Calculated properties

- wurtzite cadmium telluride: Stillinger-Weber (force field) lowest optical phonon at the zone centre (negative if imaginary) 53.37 cm⁻¹
- trigonal TiSiC₂ [P3m1, no. 156]: PET-OMat-S (machine-learned potential) lowest optical phonon at the zone centre (negative if imaginary) 60.58 cm⁻¹
- cubic intermetallic Ag₂PdAl [F4̄3m, no. 216]: GGA-PBEsol lowest optical phonon at the zone centre (negative if imaginary) 126.0 cm⁻¹
- tetragonal intermetallic Ti₂PdZn [P4/mmm, no. 123]: GGA-PBEsol lowest optical phonon at the zone centre (negative if imaginary) 117.3 cm⁻¹
- tetragonal hafnium zirconium titanium selenide HfZr₂TiSe₈ [I4̄2m, no. 121]: GGA-PBEsol lowest optical phonon at the zone centre (negative if imaginary) -27.15 cm⁻¹
- orthorhombic Ti₂Pt₂GeSi [Pmn2₁, no. 31]: SevenNet-0 (machine-learned potential) lowest optical phonon at the zone centre (negative if imaginary) 36.27 cm⁻¹
- KEuHfWO6 [F-43m]: SevenNet-0 (machine-learned potential) lowest optical phonon at the zone centre (negative if imaginary) -121.6 cm⁻¹
- tetragonal cadmium germanium phosphide (CdGeP₂) [P4̄m2, no. 115], at 2 GPa: GGA-PBE lowest optical phonon at the zone centre (negative if imaginary) 62.92 cm⁻¹
- tetragonal strontia (SrO) [P4/nmm, no. 129]: rev-vdW-DF2 lowest optical phonon at the zone centre (negative if imaginary) 130.5 cm⁻¹
- hexagonal ordered Ge₀.₇₅Si₀.₂₅ [P6₃mc, no. 186]: PET-OMat-S (machine-learned potential) lowest optical phonon at the zone centre (negative if imaginary) 53.17 cm⁻¹
- rhombohedral intermetallic PbSn [R3̄m, no. 166], +3% biaxial strain parallel to (101̄0), zero out-of-plane strain: GGA-PBE lowest optical phonon at the zone centre (negative if imaginary) 26.72 cm⁻¹
- trigonal iridium ditelluride (IrTe₂) [P3̄m1, no. 164]: LDA lowest optical phonon at the zone centre (negative if imaginary) 125.0 cm⁻¹